With DFT-HSE06, we obtain for Li on Al's site next to a vacancy of N in wurtzite AlN in P63mc (charge +2, spin 1/2, about Cs symmetry, nucleus: Al with 4 N at 1.87 to 1.88 Å, 1.88 Å from the atom with the most spin) (remark: the isotropic part lacks core polarization) an isotropic component of the aluminum-27 hyperfine interaction of -28.5 MHz and a ²⁷Al anisotropic hyperfine constant b (A∥ = a + 2b) of 1.33 MHz.

With DFT-HSE06, we obtain for the nitrogen–nitrogen complex (N<sub>O</sub>–N<sub>O</sub>) in θ-Al<sub>2</sub>O<sub>3</sub> (charge +1, spin 1/2, on the O site with 3 Al at a mean 1.79 Å and the O site with 3 Al at a mean 1.79 Å, about C2h symmetry, nucleus: Al with 4 O at 1.75 to 1.80 Å, 4.56 Å from the atom with the most spin, mean of 4 alike) (remark: this charge is never the stable one; the isotropic part lacks core polarization) an isotropic component of the aluminum-27 hyperfine interaction of 1.39 MHz and a ²⁷Al anisotropic hyperfine constant b (A∥ = a + 2b) of 0.34 MHz.